DFT results

With r2SCAN+rVV10, we obtain for 1,2,4-triazole adsorbed on bare θ-TaN(0001), ending in Ta (molecular adsorption, coverage 1.12 nm⁻²) (remark: the surface is metastable, as it has a lower form) a d_min(C_ads-Ta_surf) of 2.19 Å, a d_min(N_ads-Ta_surf) of 2.16 Å, a largest Δd(C-N) on adsorption of 0.137 Å, a largest N-N bond length change, adsorbed minus free molecule of 0.132 Å and a largest Δd(C-H) on adsorption of 0.030 Å.